According to BLYP, a CoGe2(101) slab (space group I4/mcm) (t_film = 7.5 Å) (remark: doubtful: it includes the strain energy of another functional's geometry) has a surface energy per unit area of 0.32 J m-2.

At the LAK level, a MgO4S(110) slab (space group I4_1/amd) (t_film = 11.6 Å) (remark: doubtful: it includes the strain energy of another functional's geometry) shows a surface energy per unit area of 0.61 J m-2.